Relaxed structures from a DFT study of these cases:
- a Si vacancy with added H near the interface of Si4O5N2 on Si(001)
- a Si vacancy near the interface of Si4O5N2 on Si(001)

They can include metastable forms and reference structures, such as a clean host or a free molecule. Learned potentials proposed many of the starting structures, and made any amorphous part.

A periodic cell (H7N22O54Si153, net moment 1 μB), relaxed in r2SCAN:
236
Lattice="11.5491 0 0 0 11.5491 0 -0.5436 -0.5228 28.8671" pbc="T T T"
O 10.922 7.287 0.121
O 3.324 11.322 0.331
O 0.426 11.356 0.308
Si 9.312 3.826 0.543
Si 10.33 11.408 0.51
O 5.165 6.029 0.599
Si 4.966 11.253 0.634
Si 2.198 3.57 0.685
Si 4.594 7.543 0.662
Si 5.183 3.283 0.834
Si 9.493 7.449 0.992
Si 2.299 7.597 1.037
Si 1.872 11.358 1.138
Si 9.592 1.788 1.814
O 5.596 8.083 1.827
Si 5.496 5.237 2.042
Si 9.592 9.575 1.974
Si 5.509 1.461 2.145
Si 1.83 5.536 2.053
Si 9.425 5.509 2.207
Si 1.872 1.831 2.259
Si 5.573 9.669 2.294
Si 1.857 9.435 2.404
Si 7.616 1.727 3.274
Si 11.383 1.864 3.427
Si 7.434 5.6 3.41
Si 11.435 5.566 3.44
Si 7.654 9.657 3.406
Si 3.693 5.568 3.531
Si 11.377 9.462 3.535
Si 3.736 1.728 3.659
Si 3.736 9.578 3.762
Si 7.545 7.607 4.712
Si 7.627 -0.057 4.839
Si 7.542 3.658 4.751
Si 11.399 7.504 4.829
Si 11.405 11.457 4.806
Si 3.75 3.693 4.946
Si 11.421 3.711 4.874
Si 3.748 7.523 4.897
Si 3.697 -0.092 5.089
Si 9.524 -0.091 6.218
Si 9.463 3.715 6.182
Si 1.782 7.545 6.205
Si 9.454 7.542 6.151
Si 5.695 7.565 6.207
Si 1.714 -0.099 6.282
Si 5.717 -0.102 6.27
Si 1.79 3.696 6.259
Si 5.7 3.684 6.251
Si 9.502 9.487 7.528
Si 1.777 1.8 7.646
Si 9.516 1.813 7.596
Si 1.798 5.644 7.602
Si 5.709 5.643 7.589
Si 9.476 5.646 7.562
Si 1.761 9.485 7.559
Si 5.683 9.488 7.585
Si 5.702 1.793 7.658
Si 3.751 5.655 8.945
Si -0.137 9.497 8.931
Si 3.704 9.508 8.894
Si 7.612 9.495 8.942
Si -0.131 1.805 8.998
Si 3.732 1.783 8.964
Si 7.634 1.796 9.01
Si -0.139 5.657 8.954
Si 7.605 5.655 8.983
Si 3.717 -0.153 10.306
Si 7.62 -0.156 10.35
Si -0.114 -0.147 10.338
Si -0.115 3.731 10.333
Si 3.74 3.715 10.309
Si 7.631 3.738 10.349
Si -0.107 7.607 10.313
Si 3.72 7.616 10.29
Si 7.622 7.597 10.331
Si 5.657 7.678 11.629
Si 1.818 -0.16 11.716
Si 9.544 -0.167 11.743
Si 5.646 -0.146 11.652
Si 1.814 3.711 11.688
Si 5.678 3.726 11.652
Si 9.551 3.745 11.732
Si 1.809 7.585 11.703
Si 9.555 7.624 11.707
Si 5.628 5.725 12.885
Si 5.628 1.772 12.995
Si 1.83 5.631 13.045
Si 9.677 5.713 13.047
Si 1.786 1.781 13.065
Si 9.488 1.786 13.056
Si 1.878 9.486 13.132
Si 5.701 9.553 13.104
Si 9.578 9.481 13.188
Si 7.61 5.823 14.086
Si 3.783 5.741 14.346
Si -0.162 1.737 14.429
Si 7.525 1.746 14.379
Si 3.737 1.836 14.398
Si 3.819 9.435 14.518
Si 7.621 9.63 14.535
Si 0.02 5.646 14.568
Si -0.006 9.385 14.572
Si 7.338 3.877 15.279
Si 3.784 -0.086 15.747
Si 3.674 3.818 15.717
Si 7.591 7.58 15.652
Si -0.174 -0.184 15.823
Si -0.256 3.606 15.851
Si 3.627 7.506 15.897
Si 7.647 0.004 16.054
Si 0.271 7.572 16.13
Si 9.064 3.865 16.738
Si 5.642 4.481 16.805
Si 9.599 7.141 16.819
Si 1.796 0.247 16.939
Si 5.722 6.844 16.912
H 1.824 1.749 16.962
Si 1.731 4.149 17.022
Si 5.586 0.004 17.266
N 9.247 5.453 17.368
Si 9.667 -0.07 17.496
O 0.941 8.088 17.727
O 8.313 2.791 17.815
O 5.34 10.138 18.139
N 5.636 1.354 18.436
O 6.047 3.973 18.36
O 6.167 6.987 18.512
N 9.725 7.58 18.526
O 9.441 10.188 18.476
O 10.188 1.08 18.582
Si 6.896 2.612 18.615
O 2.054 3.637 18.562
Si 9.56 5.942 18.936
Si 1.573 8.582 19.094
O 3.2 8.723 19.18
Si 1.804 0.015 19.25
O 10.973 5.268 19.423
Si 4.327 9.925 19.399
Si 9.322 8.91 19.467
N 3.509 -0.106 19.585
Si 4.524 1.296 19.792
N 1.034 10.055 19.84
N 1.002 1.481 19.943
Si 7.035 7.022 19.871
Si 1.923 2.98 20.026
N 7.731 8.612 20.035
Si 10.824 1.317 20.063
O 7.386 2.285 20.122
N 8.351 5.836 20.114
O 1.297 7.011 20.324
N 3.464 2.489 20.604
Si 0.273 5.512 20.748
O 5.26 9.567 20.683
O 7.443 -0.374 20.767
H 2.12 6.993 20.841
O 10.337 9.027 20.794
O 10.13 2.515 20.921
H 6.057 6.798 20.939
O 10.572 0.013 20.985
O 1.283 4.247 20.957
Si 6.865 9.683 21.024
Si -0.123 10.201 21.131
Si 7.016 1.131 21.222
N 5.338 1.108 21.351
Si 8.904 5.602 21.715
N 10.677 5.832 21.988
H 2.881 0.473 22.096
Si 3.858 1.564 22.087
O 8.549 4.119 22.246
Si 9.207 2.642 22.276
O 7.992 1.569 22.44
O 8.046 6.692 22.539
O 7.136 9.245 22.577
O 0.657 10.32 22.565
Si 7.153 7.795 23.305
O 5.584 7.345 23.378
O 3.926 2.024 23.65
O 10.124 2.467 23.586
Si 10.915 6.146 23.689
H 1.074 4.584 23.777
O 10.781 7.736 24.008
Si 1.024 10.859 24.091
H 7.026 4.377 24.337
N 0.826 5.44 24.26
O 3.206 8.076 24.321
O 2.513 -0.09 24.378
O 9.6 5.534 24.427
O 0.024 0.513 24.48
Si 4.676 7.491 24.709
Si 3.575 1.022 24.927
Si 10.505 1.639 24.92
N 7.797 7.752 24.895
N 0.861 9.465 25.07
N 7.068 4.959 25.163
Si 8.345 6.089 25.304
Si 10.887 8.739 25.296
O 4.918 0.265 25.418
O 4.557 6.024 25.422
O 9.772 9.896 25.407
Si 2.171 8.487 25.526
O 9.245 0.905 25.623
N 5.354 8.625 25.811
Si 1.321 5.52 25.931
O -0.438 2.717 25.954
Si 7.038 8.835 26.025
N 7.272 10.556 26.025
O 3.023 1.928 26.147
Si 5.708 5.141 26.188
O 1.778 7.05 26.169
Si 8.907 10.997 26.25
O 2.445 4.435 26.36
O 2.928 9.356 26.648
Si 5.932 -0.078 26.658
O 10.876 7.879 26.657
N 5.08 3.664 26.8
N 8.849 6.156 26.921
Si 3.386 3.276 27.017
N -0.022 5.222 26.971
Si 4.431 9.106 27.171
O 6.49 1.302 27.304
Si -0.394 3.576 27.326
O 6.286 6.031 27.427
Si 10.446 6.489 27.389
O 7.442 8.378 27.537
O 9.251 10.971 27.837
Si 6.063 2.749 27.944
Si 7.622 6.797 27.948
N 5.088 10.54 27.873
O 9.824 3.523 28.202
O 4.37 7.89 28.215
O 0.691 2.843 28.256
O 7.399 3.454 28.52
H 1.228 7.304 28.547
N 3.177 2.994 28.733

A periodic cell (H7N22O54Si153, charge -1), relaxed in r2SCAN:
236
Lattice="11.5491 0 0 0 11.5491 0 -0.5436 -0.5228 28.8671" pbc="T T T"
O 10.916 7.302 0.157
O 0.408 11.346 0.292
O 3.319 11.32 0.322
Si 10.313 11.42 0.494
Si 2.204 3.557 0.633
Si 9.307 3.85 0.579
O 5.166 6.025 0.588
Si 4.589 7.536 0.648
Si 4.962 11.256 0.623
Si 5.21 3.288 0.818
Si 9.474 7.452 1.002
Si 2.289 7.584 1.015
Si 1.859 11.347 1.116
Si 9.577 1.789 1.811
O 5.581 8.075 1.823
Si 5.484 5.235 2.036
Si 1.806 5.517 2.015
Si 9.566 9.581 1.961
Si 5.503 1.461 2.127
Si 1.851 1.826 2.22
Si 9.382 5.521 2.234
Si 5.554 9.663 2.284
Si 1.835 9.419 2.377
Si 7.601 1.714 3.265
Si 11.372 1.852 3.41
Si 7.399 5.599 3.427
Si 11.418 5.552 3.424
Si 7.633 9.647 3.395
Si 3.662 5.548 3.505
Si 11.356 9.447 3.513
Si 3.712 1.718 3.624
Si 3.708 9.556 3.737
Si 7.518 3.639 4.741
Si 7.515 7.602 4.713
Si 7.604 -0.073 4.824
Si 11.376 7.489 4.812
Si 11.386 11.439 4.784
Si 3.723 3.673 4.919
Si 11.402 3.696 4.858
Si 3.717 7.501 4.874
Si 3.664 11.439 5.049
Si 9.43 7.519 6.14
Si 1.77 3.669 6.241
Si 5.668 3.651 6.228
Si 9.442 3.69 6.165
Si 1.756 7.521 6.19
Si 5.658 7.539 6.191
Si 5.679 11.411 6.227
Si 9.502 11.432 6.196
Si 1.692 11.422 6.256
Si 9.447 5.616 7.547
Si 1.735 9.461 7.541
Si 9.472 9.465 7.514
Si 5.66 1.743 7.611
Si 1.755 1.765 7.62
Si 9.492 1.784 7.573
Si 1.773 5.614 7.583
Si 5.676 5.608 7.563
Si 5.638 9.463 7.558
Si 3.71 1.728 8.936
Si -0.166 5.616 8.934
Si 3.725 5.614 8.926
Si -0.164 9.466 8.913
Si 3.673 9.474 8.882
Si 7.565 9.466 8.911
Si 7.585 1.738 8.954
Si -0.151 1.76 8.971
Si 7.565 5.611 8.96
Si -0.134 -0.184 10.327
Si -0.141 3.679 10.304
Si 3.718 3.656 10.271
Si 7.554 3.661 10.29
Si -0.136 7.568 10.285
Si 3.692 7.575 10.269
Si 7.567 7.565 10.292
Si 3.695 11.355 10.303
Si 7.581 11.36 10.324
Si 1.804 3.638 11.647
Si 9.473 3.612 11.63
Si 5.629 3.69 11.645
Si 9.502 7.575 11.645
Si 5.62 7.654 11.62
Si 5.624 -0.161 11.655
Si 1.781 7.531 11.677
Si 1.798 11.332 11.715
Si 9.509 11.314 11.712
Si 9.513 5.585 12.859
Si 5.538 5.699 12.874
Si 9.448 1.703 13.038
Si 5.571 1.756 13.024
Si 1.797 5.555 12.986
Si 1.76 1.726 13.063
Si 1.873 9.42 13.125
Si 5.692 9.537 13.098
Si 9.576 9.41 13.154
Si 7.538 5.778 14.043
Si -0.182 5.361 14.268
Si -0.193 1.569 14.413
Si 7.492 1.722 14.381
Si 3.711 5.779 14.363
Si 3.675 1.841 14.453
Si -0.01 9.18 14.544
Si 3.822 9.441 14.524
Si 7.633 9.598 14.519
Si 7.294 3.863 15.281
Si 7.632 7.533 15.613
Si 3.578 3.873 15.75
Si 3.749 -0.097 15.798
Si 11.204 3.475 15.769
Si 0.227 7.063 15.766
Si -0.14 11.185 15.817
Si 3.669 7.555 15.949
Si 7.65 -0.021 16.048
Si 9.038 3.844 16.73
Si 9.653 7.025 16.739
Si 5.598 4.485 16.798
Si 5.775 6.845 16.892
Si 1.761 0.142 17.042
H 1.717 1.645 17.015
Si 1.544 4.296 16.97
Si 5.589 -0.021 17.284
N 9.3 5.4 17.416
Si 9.706 -0.061 17.456
O 8.297 2.751 17.78
O 1.029 8.258 18.233
O 5.357 10.136 18.19
O 6.043 3.98 18.343
H 0.083 7.996 18.277
N 5.652 1.362 18.416
N 9.848 7.62 18.43
O 10.253 1.111 18.512
O 1.897 3.754 18.504
O 6.266 6.983 18.481
O 9.475 10.227 18.462
Si 6.891 2.619 18.595
Si 9.687 5.979 18.945
Si 1.833 0.002 19.395
O 3.312 8.727 19.446
Si 9.383 8.933 19.421
O 11.107 5.41 19.474
Si 4.385 9.954 19.497
N 3.557 -0.068 19.608
Si 1.707 8.504 19.676
Si 4.536 1.347 19.768
Si 7.111 7.054 19.853
Si 10.852 1.365 20.016
N 1.029 1.545 19.956
Si 1.909 3.092 19.994
N 7.792 8.653 19.995
O 7.39 2.336 20.106
N 8.467 5.924 20.117
N 1.203 10.115 20.206
N 3.478 2.567 20.531
O 1.316 7.156 20.61
O 7.505 -0.305 20.785
Si 0.444 5.739 20.793
O 10.364 9.08 20.766
O 5.367 9.661 20.759
O 10.552 0.068 20.932
O 10.128 2.557 20.861
H 6.131 6.83 20.919
O 1.356 4.354 20.962
Si 6.971 9.733 21.027
Si 7.029 1.194 21.218
Si -0.152 10.277 21.23
N 5.349 1.187 21.337
Si 9.011 5.658 21.721
Si 3.859 1.656 22.044
N 10.75 5.899 22.021
H 2.853 0.591 22.068
Si 9.248 2.682 22.241
O 8.628 4.172 22.241
O 7.998 1.652 22.433
O 8.095 6.703 22.557
O 7.274 9.273 22.57
O 0.411 10.443 22.754
Si 7.217 7.827 23.3
O 5.633 7.425 23.366
O 10.182 2.429 23.535
O 3.945 2.072 23.628
H 1.291 4.783 23.713
Si 10.965 6.186 23.707
O 10.811 7.771 24.072
Si 0.986 10.937 24.206
H 7.075 4.413 24.319
N 0.864 5.484 24.305
O 3.225 8.108 24.339
O 2.51 -0.042 24.357
O 9.656 5.56 24.457
O 0.08 0.612 24.735
Si 4.704 7.524 24.686
Si 3.583 1.065 24.894
Si 10.468 1.705 24.948
N 7.834 7.772 24.905
N 0.882 9.514 25.15
N 7.114 4.974 25.158
Si 8.389 6.111 25.305
Si 10.909 8.78 25.343
O 4.912 0.288 25.409
O 4.599 6.041 25.376
O 9.791 9.941 25.423
Si 2.199 8.526 25.548
O 9.186 0.946 25.59
N 5.379 8.632 25.817
O 10.928 2.851 25.978
Si 1.355 5.571 25.96
Si 7.061 8.847 26.025
N 7.271 10.568 26.016
O 3.037 1.976 26.116
Si 5.74 5.16 26.161
O 1.814 7.099 26.218
Si 8.897 11.038 26.235
O 2.486 4.492 26.391
Si 5.929 -0.067 26.642
O 10.878 7.942 26.722
O 2.968 9.399 26.658
N 5.108 3.687 26.786
N 8.874 6.176 26.933
Si 3.412 3.304 27.004
N 0.013 5.284 27.006
Si 4.461 9.112 27.173
O 6.49 1.311 27.289
Si -0.396 3.65 27.354
O 6.3 6.047 27.413
Si 10.462 6.534 27.42
O 7.458 8.396 27.543
O 9.234 11.029 27.827
Si 6.092 2.766 27.92
Si 7.632 6.811 27.942
N 5.109 10.55 27.876
O 0.742 2.844 28.163
O 4.381 7.893 28.214
O 9.926 3.644 28.373
O 7.461 3.444 28.455
H 1.224 7.305 28.528
N 3.204 2.991 28.718

A periodic cell (H7N22O54Si153, charge -1), relaxed in r2SCAN:
236
Lattice="11.5491 0 0 0 11.5491 0 -0.5436 -0.5228 28.8671" pbc="T T T"
O 10.922 7.288 0.131
O 3.322 11.322 0.328
O 0.418 11.351 0.305
Si 10.322 11.415 0.508
Si 9.316 3.839 0.556
O 5.17 6.03 0.597
Si 4.966 11.257 0.628
Si 2.203 3.568 0.658
Si 4.596 7.542 0.655
Si 5.195 3.288 0.825
Si 9.487 7.449 0.99
Si 2.299 7.592 1.03
Si 1.867 11.354 1.132
Si 9.587 1.791 1.816
O 5.591 8.082 1.827
Si 5.493 5.236 2.042
Si 1.823 5.528 2.041
Si 9.582 9.574 1.971
Si 5.506 1.464 2.136
Si 1.865 1.832 2.242
Si 9.409 5.515 2.219
Si 5.566 9.669 2.292
Si 1.849 9.428 2.396
Si 7.608 1.721 3.274
Si 11.38 1.858 3.423
Si 7.421 5.597 3.422
Si 11.428 5.559 3.439
Si 7.646 9.65 3.405
Si 3.683 5.557 3.527
Si 11.368 9.453 3.53
Si 3.726 1.723 3.647
Si 3.726 9.567 3.756
Si 7.531 7.603 4.72
Si 7.615 -0.066 4.837
Si 7.53 3.647 4.755
Si 11.387 7.497 4.83
Si 11.396 11.448 4.802
Si 3.74 3.68 4.944
Si 11.412 3.702 4.875
Si 3.735 7.512 4.895
Si 3.682 11.448 5.077
Si 9.511 -0.104 6.214
Si 9.452 3.7 6.185
Si 1.77 7.531 6.208
Si 5.678 7.55 6.211
Si 9.44 7.531 6.156
Si 1.781 3.679 6.261
Si 5.686 3.663 6.256
Si 1.704 11.434 6.278
Si 5.7 11.427 6.26
Si 9.483 9.478 7.533
Si 1.766 1.778 7.646
Si 9.5 1.794 7.598
Si 1.784 5.626 7.604
Si 5.693 5.624 7.591
Si 9.46 5.629 7.564
Si 1.744 9.472 7.562
Si 5.66 9.475 7.586
Si 5.684 1.76 7.656
Si 3.736 5.632 8.949
Si -0.155 9.48 8.935
Si 3.685 9.489 8.902
Si 7.587 9.483 8.946
Si 3.719 1.747 8.969
Si -0.145 1.776 8.996
Si 7.613 1.758 9.011
Si -0.156 5.635 8.955
Si 7.586 5.632 8.988
Si 3.696 -0.184 10.331
Si -0.135 3.699 10.326
Si 3.721 3.682 10.305
Si 7.594 3.699 10.338
Si -0.128 7.585 10.312
Si 3.698 7.593 10.294
Si 7.602 7.582 10.329
Si -0.13 -0.17 10.351
Si 7.606 -0.183 10.379
Si 5.639 7.668 11.627
Si 1.793 -0.199 11.743
Si 5.625 -0.153 11.683
Si 1.795 3.675 11.679
Si 5.648 3.706 11.66
Si 9.513 3.676 11.701
Si 1.784 7.557 11.705
Si 9.532 7.593 11.705
Si 9.541 11.318 11.776
Si 5.578 5.717 12.882
Si 5.576 1.773 13.037
Si 1.763 5.592 13.026
Si 9.614 5.641 12.981
Si 9.464 1.738 13.062
Si 1.756 1.755 13.077
Si 5.709 9.534 13.12
Si 1.839 9.44 13.164
Si 9.641 9.407 13.242
Si 7.573 5.789 14.062
Si 3.722 5.758 14.325
Si -0.188 1.655 14.443
Si 7.498 1.724 14.389
Si 3.673 1.877 14.456
Si -0.097 5.567 14.496
Si 3.81 9.456 14.509
Si 7.652 9.592 14.54
Si 0.045 9.162 14.712
Si 7.277 3.864 15.282
Si 7.662 7.532 15.646
Si 3.754 -0.078 15.767
Si 11.23 3.549 15.813
Si 3.522 3.901 15.763
Si -0.155 11.251 15.813
Si 3.596 7.538 15.888
Si 7.645 -0.027 16.057
Si 0.677 7.182 16.347
Si 9.801 6.963 16.639
Si 9.024 3.832 16.722
Si 5.564 4.473 16.786
Si 5.734 6.835 16.894
Si 1.767 0.223 16.978
H 1.771 1.72 17.002
Si 1.514 4.453 17.039
Si 5.575 -0.024 17.267
N 9.248 5.416 17.392
Si 9.692 -0.083 17.472
O 8.276 2.761 17.797
O 0.989 8.063 17.922
O 5.333 10.122 18.154
O 6.008 3.968 18.336
N 5.622 1.342 18.418
O 1.926 3.764 18.516
O 6.187 6.963 18.496
N 9.921 7.596 18.546
H 10.94 7.795 18.456
O 9.471 10.177 18.469
O 10.194 1.075 18.556
Si 6.858 2.61 18.594
Si 9.624 5.899 18.938
Si 1.797 -0.025 19.291
O 3.255 8.684 19.281
Si 1.633 8.414 19.373
Si 4.328 9.909 19.429
O 11.012 5.266 19.459
Si 9.33 8.948 19.497
N 3.51 -0.116 19.593
Si 4.5 1.3 19.764
N 1.011 1.514 19.919
Si 7.039 7.017 19.858
N 1.086 10.018 19.946
Si 10.841 1.332 20.034
Si 1.897 3.065 19.977
N 7.737 8.616 19.983
O 7.349 2.319 20.108
N 8.401 5.896 20.095
O 1.221 7.104 20.37
N 3.454 2.528 20.534
Si 0.396 5.687 20.724
O 5.296 9.592 20.704
O 7.452 -0.342 20.755
O 10.306 9.069 20.829
O 10.112 2.516 20.881
H 6.076 6.799 20.936
O 10.593 0.031 20.964
O 1.322 4.326 20.952
Si 6.894 9.704 21.001
Si 6.993 1.162 21.206
Si -0.11 10.219 21.162
N 5.313 1.13 21.334
Si 8.979 5.644 21.702
Si 3.831 1.623 22.043
N 10.725 5.898 21.978
H 2.82 0.563 22.074
Si 9.211 2.661 22.242
O 8.595 4.157 22.215
O 7.969 1.616 22.42
O 8.072 6.702 22.53
O 7.205 9.254 22.544
O 0.596 10.36 22.632
Si 7.188 7.813 23.288
O 5.611 7.39 23.367
O 3.931 2.055 23.622
O 10.122 2.45 23.555
H 1.271 4.781 23.677
Si 10.947 6.185 23.671
O 10.789 7.769 24.035
Si 1.021 10.892 24.129
H 7.056 4.403 24.317
N 0.846 5.481 24.273
O 3.218 8.095 24.333
O 2.523 -0.065 24.369
O 9.636 5.559 24.422
O 0.046 0.554 24.563
Si 4.693 7.511 24.692
Si 3.587 1.053 24.898
Si 10.489 1.669 24.917
N 7.819 7.77 24.886
N 0.877 9.495 25.108
N 7.1 4.971 25.152
Si 8.376 6.107 25.288
Si 10.903 8.765 25.317
O 4.924 0.29 25.408
O 4.586 6.034 25.393
O 9.785 9.922 25.423
Si 2.187 8.507 25.539
O 9.227 0.928 25.616
N 5.37 8.632 25.81
Si 1.34 5.55 25.932
O 11.044 2.773 25.951
Si 7.053 8.846 26.016
N 7.275 10.568 26.018
O 3.038 1.958 26.124
Si 5.733 5.153 26.167
O 1.804 7.075 26.201
Si 8.906 11.021 26.248
O 2.469 4.469 26.366
Si 5.933 -0.067 26.647
O 10.887 7.913 26.687
O 2.95 9.378 26.656
N 5.099 3.681 26.79
N 8.867 6.173 26.912
Si 3.402 3.296 27.004
N -0.004 5.252 26.973
Si 4.45 9.111 27.17
O 6.494 1.31 27.298
Si -0.391 3.61 27.325
O 6.3 6.04 27.415
Si 10.459 6.512 27.395
O 7.457 8.39 27.529
O 9.24 11 27.839
Si 6.078 2.761 27.932
Si 7.635 6.807 27.934
N 5.099 10.55 27.871
O 0.717 2.849 28.21
O 4.384 7.894 28.215
O 9.87 3.578 28.266
O 7.427 3.454 28.493
H 1.229 7.301 28.541
N 3.191 2.998 28.72

A periodic cell (H7N22O54Si153, charge -1), relaxed in r2SCAN:
236
Lattice="11.5491 0 0 0 11.5491 0 -0.5436 -0.5228 28.8671" pbc="T T T"
O 10.935 7.282 0.131
O 3.333 11.327 0.346
O 0.431 11.356 0.323
Si 10.334 11.41 0.525
Si 9.327 3.833 0.554
O 5.176 6.032 0.611
Si 4.978 11.258 0.64
Si 2.212 3.574 0.681
Si 4.606 7.546 0.67
Si 5.198 3.289 0.836
Si 9.504 7.447 0.993
Si 2.309 7.598 1.043
Si 1.879 11.36 1.148
Si 9.601 1.792 1.826
O 5.6 8.083 1.845
Si 9.6 9.571 1.983
Si 5.518 1.466 2.149
Si 5.506 5.237 2.052
Si 1.839 5.536 2.059
Si 9.43 5.513 2.22
Si 1.88 1.836 2.261
Si 5.581 9.672 2.303
Si 1.864 9.434 2.411
Si 7.622 1.728 3.284
Si 11.394 1.864 3.435
Si 7.441 5.599 3.425
Si 11.444 5.564 3.448
Si 7.662 9.654 3.416
Si 3.701 5.565 3.54
Si 11.384 9.458 3.543
Si 3.742 1.729 3.663
Si 3.743 9.576 3.769
Si 7.55 7.606 4.726
Si 7.632 -0.059 4.847
Si 7.547 3.655 4.764
Si 11.405 7.501 4.839
Si 11.412 11.455 4.812
Si 11.428 3.709 4.884
Si 3.753 7.521 4.906
Si 3.756 3.689 4.955
Si 3.7 11.455 5.092
Si 9.53 -0.096 6.224
Si 9.47 3.71 6.194
Si 1.787 7.539 6.216
Si 9.46 7.539 6.164
Si 5.698 7.56 6.219
Si 1.72 -0.106 6.288
Si 5.718 -0.109 6.274
Si 1.797 3.69 6.27
Si 5.703 3.675 6.266
Si 9.506 9.486 7.539
Si 9.523 1.805 7.606
Si 1.801 5.637 7.614
Si 5.711 5.636 7.6
Si 9.481 5.64 7.573
Si 1.763 9.479 7.569
Si 5.682 9.485 7.595
Si 1.782 1.79 7.653
Si 5.7 1.777 7.669
Si -0.134 9.491 8.944
Si 3.704 9.502 8.907
Si -0.123 1.792 9.007
Si 3.731 1.769 8.98
Si 7.636 1.777 9.015
Si -0.136 5.648 8.967
Si 3.753 5.646 8.958
Si 7.606 5.645 8.993
Si 7.612 9.493 8.95
Si 3.71 -0.168 10.332
Si -0.113 3.715 10.339
Si 3.734 3.703 10.322
Si 7.624 3.717 10.346
Si -0.11 7.6 10.325
Si 3.717 7.609 10.301
Si 7.627 7.593 10.334
Si -0.107 -0.156 10.357
Si 7.633 -0.166 10.37
Si 5.662 7.676 11.629
Si 5.65 -0.13 11.661
Si 1.81 3.705 11.706
Si 5.674 3.71 11.658
Si 9.54 3.701 11.717
Si 1.807 7.579 11.715
Si 9.551 7.603 11.719
Si 1.812 -0.171 11.756
Si 9.56 -0.199 11.773
Si 5.632 5.718 12.876
Si 5.604 1.777 13.031
Si 9.67 5.662 13.012
Si 1.775 1.781 13.096
Si 9.487 1.76 13.07
Si 1.789 5.633 13.059
Si 5.74 9.563 13.091
Si 9.625 9.441 13.227
Si 1.851 9.461 13.172
Si 7.619 5.774 14.07
Si 3.774 5.719 14.314
Si 7.518 1.716 14.39
Si -0.175 1.726 14.459
Si 3.711 1.898 14.451
Si 3.847 9.543 14.477
Si 7.649 9.622 14.544
Si -0.046 5.629 14.563
Si 0.013 9.283 14.687
Si 7.318 3.845 15.285
Si 7.694 7.548 15.611
Si -0.171 -0.217 15.836
Si 3.764 -0.036 15.782
Si 3.559 3.894 15.783
Si 4.004 7.575 15.765
Si -0.262 3.602 15.868
Si 7.643 -0.019 16.078
Si 0.283 7.416 16.298
Si 9.047 3.832 16.747
H 2.858 7.532 16.691
Si 5.614 4.451 16.794
Si 5.921 6.792 16.922
Si 9.615 7.069 16.854
Si 1.771 0.252 16.982
H 1.797 1.746 16.997
Si 1.598 4.476 17.096
Si 5.569 -0.025 17.292
N 9.191 5.411 17.406
Si 9.675 -0.092 17.514
O 0.99 8.133 17.728
O 8.278 2.746 17.805
O 5.296 10.11 18.143
O 6.018 3.948 18.347
N 5.62 1.329 18.449
O 1.994 3.676 18.518
O 6.229 6.969 18.526
N 9.698 7.547 18.549
O 9.438 10.158 18.474
O 10.173 1.061 18.597
Si 6.869 2.591 18.62
Si 9.542 5.902 18.973
Si 1.54 8.415 19.241
O 3.182 8.691 19.206
Si 1.776 -0.025 19.289
Si 4.283 9.887 19.419
O 10.924 5.21 19.463
Si 9.323 8.893 19.486
N 3.487 -0.124 19.603
Si 4.486 1.284 19.795
N 0.993 1.498 19.942
Si 7.051 7.024 19.917
N 1.03 10.014 19.877
Si 1.891 3.045 19.997
Si 10.825 1.313 20.076
O 7.349 2.304 20.135
N 7.727 8.621 20.057
N 8.339 5.832 20.158
O 1.146 7.093 20.224
N 3.44 2.51 20.572
Si 0.347 5.682 20.67
O 5.256 9.575 20.692
O 7.422 -0.351 20.788
O 10.303 9.036 20.825
O 10.096 2.497 20.923
O 1.3 4.336 20.916
O 10.581 0.009 21.001
H 6.041 6.819 20.958
Si 6.854 9.698 21.033
Si -0.123 10.187 21.145
Si 6.98 1.153 21.239
N 5.301 1.12 21.361
Si 8.961 5.622 21.738
N 10.716 5.894 21.975
H 2.815 0.542 22.103
Si 3.819 1.609 22.072
Si 9.199 2.647 22.283
O 8.591 4.143 22.284
O 7.951 1.607 22.456
O 8.071 6.703 22.564
O 7.136 9.261 22.59
O 0.632 10.324 22.602
Si 7.171 7.809 23.309
O 5.604 7.352 23.395
O 3.918 2.047 23.649
O 10.118 2.435 23.589
H 1.332 4.857 23.647
Si 10.948 6.184 23.664
O 10.777 7.771 24.023
Si 1.03 10.862 24.107
H 7.049 4.408 24.326
N 0.846 5.482 24.277
O 2.525 -0.085 24.385
O 9.647 5.562 24.44
O 3.217 8.081 24.351
O 0.041 0.515 24.534
Si 4.69 7.498 24.715
Si 3.582 1.037 24.918
Si 10.509 1.64 24.931
N 7.814 7.767 24.905
N 0.878 9.475 25.103
N 7.1 4.969 25.165
Si 8.378 6.106 25.296
Si 10.902 8.752 25.312
O 4.927 0.282 25.422
O 4.58 6.028 25.429
O 9.786 9.908 25.44
O 9.249 0.915 25.65
Si 2.185 8.493 25.554
N 5.368 8.63 25.825
Si 1.341 5.538 25.934
O -0.451 2.728 25.966
Si 7.052 8.842 26.032
N 7.28 10.563 26.037
O 3.04 1.937 26.152
Si 5.737 5.148 26.186
O 1.813 7.06 26.224
Si 8.914 11.007 26.268
O 2.466 4.45 26.369
Si 5.938 -0.069 26.659
O 10.895 7.893 26.678
O 2.944 9.368 26.673
N 5.102 3.673 26.803
N 8.867 6.167 26.923
Si 3.404 3.287 27.014
N -0.005 5.233 26.972
Si 4.448 9.112 27.181
O 6.501 1.306 27.314
Si -0.382 3.591 27.326
O 6.304 6.03 27.437
Si 10.463 6.498 27.393
O 7.454 8.385 27.548
Si 6.079 2.756 27.945
Si 7.639 6.802 27.946
N 5.101 10.55 27.883
O 9.245 10.98 27.861
O 9.853 3.55 28.234
O 4.393 7.9 28.234
O 0.709 2.852 28.251
O 7.419 3.452 28.524
H 1.234 7.306 28.556
N 3.194 3.001 28.735
